Calculations on Ba₃Al₂SnGe in #44 with r²SCAN yield an average Bader charge of Ba of 1.18 e, an average Bader charge of Al of 0.22 e, an average Bader charge of Sn of -1.95 e and an average Bader charge of Ge of -2.03 e.

With r²SCAN, we obtain for CsCO in #139 an average Bader charge of Cs of 0.85 e, an average Bader charge of C of 0.48 e and an average Bader charge of O of -1.33 e.